Computed values

crystal, space group, case, functional, volume [Å³/atom]
Cd3ZnS2Te2, R3m, -, PET-OMat-S (machine-learned potential), 29.4
cubic Cu₃AsTe₄, P4̄3m, at 0.5 GPa, DFT-LDA, 25.8